Calculated properties

orthorhombic HfO2 [Pca21], Sr substituting for Hf, charge -1, spin 1/2, about C1 symmetry, nucleus: Hf with 7 O at 2.02 to 2.24 Å, 2.08 Å from the atom with the most spin / HSE06 (remark: this charge is never the stable one; the electron may be partly the host's own) / net unpaired spin inside the atomic Voronoi polyhedron: -0.013 electrons / local s-channel spin population (PAW-sphere projection): -0.001 electrons / p-projected spin magnetization within the atom's PAW sphere: -0.001 electrons / d-orbital spin population in the atom's PAW sphere: -0.013 electrons